{"formula": "InGa3Al2N6", "sg": "Cm", "case": "+3.38% shear strain between [100] and [010]", "xc": "DFT-PBE", "mean distance to the nearest neighbour [Å]": 1.939, "shortest distance from N to its first shell of neighbours [Å]": 1.869, "longest distance from N to its first shell of neighbours [Å]": 2.176}
{"formula": "ZrWS3Te", "sg": "P-6m2", "case": "with the lattice vectors of WMoS3Te", "xc": "PBE+D3(BJ)", "mean distance to the nearest neighbour [Å]": 2.564, "mean distance from the Zr site to its 6 nearest neighbours [Å]": 2.709}
{"formula": "PdNi3Ag2Sn2", "sg": "Pm", "xc": "DFT-PBEsol", "volume [Å³ per atom]": 15}
{"formula": "WSe2", "case": "two-dimensional (2D) nanosheet", "xc": "HSE06@PBE", "electron affinity [eV]": 3.1}